Calculations on cubic SnCoGe (space group F-43m) with RPA@r²SCAN yield a formation energy from the elements of 0.0 eV per atom.
With r²SCAN+D3(BJ)-ATM, we obtain for trigonal Cs2ScLuS4 (space group P-3m1) a formation energy from the elements of -2.1 eV per atom.
With r2SCAN, we obtain for monoclinic Ba2SiGeO6 (space group P21) a formation energy from the elements of -2.9 eV per atom.
With PET-MAD-S 1.6 (machine-learned potential), we obtain for monoclinic PdPt3Te4 (space group C2/m) a formation energy from the elements of -0.2 eV per atom.
With PBEsol, we obtain for BeAuVO4 (space group I-4) a formation energy from the elements of -1.8 eV per atom.
Calculations on trigonal BaLaZn2Si2 (space group P-3m1) with PBEsol yield a formation energy from the elements of -0.5 eV per atom.
With MACE-MPA-0 (machine-learned potential), we obtain for Ti2WNbRu4 (space group P4/mmm) a formation energy from the elements of -0.3 eV per atom.
Calculations on trigonal LaAu2InO4 (space group P-3m1) with rev-vdW-DF2 yield a formation energy from the elements of -1.6 eV per atom.